Computed values

With G0W0's levels and their symmetry (from r2SCAN, with HSE06's spin-orbit coupling), we obtain for hafnium diarsenide (HfAs2) (Pnma) (start: r²SCAN) a class margin from G₀W₀ quasiparticle energies of 0.08 eV and a signed inversion gap at the G0W0 level (negative when bands are inverted) of 0.08 eV.
With G₀W₀@HSE06 with spin-orbit coupling, we obtain for thallium bismuth selenide (TlBiSe2) (R-3m) (start: HSE06) a class margin from G₀W₀ quasiparticle energies of 0.06 eV and a signed inversion gap at the G0W0 level (negative when bands are inverted) of 0.06 eV.